DFT results

Formula & Space group & Case & Functional & Remark & Isotropic ⁹¹Zr hyperfine coupling a [MHz] \\
\hline
monoclinic zirconium dioxide & - & F(O)-Y(Zr) pair, charge -1, spin 1/2, on the O site with 3 Zr at a mean 2.09 Å, about C1 symmetry, nucleus: Zr with 6 O at 2.09 to 2.30 Å and 1 F at 2.18 Å, with the most spin & hybrid DFT (HSE06) & hardly checked against measurements for such a metal; much of the isotropic part may be the PAW potential's error; the isotropic part is numerically unsure by about 3 MHz; the orbital term is left out, and may be large; the isotropic part lacks core polarization & 48.5 \\
HfZrO4 & Pc & Au on Hf's site, polar orthorhombic phase, Hf and Zr in alternate (001) planes, charge -2, spin 1/2, about C1 symmetry, nucleus: Zr with 7 O at 2.05 to 2.23 Å, 3.44 Å from the atom with the most spin & DD-PBE0 on HSE06 geometries & hardly checked against measurements for such a metal; the isotropic part is numerically unsure by about 3 MHz; the isotropic part lacks core polarization & 2.75 \\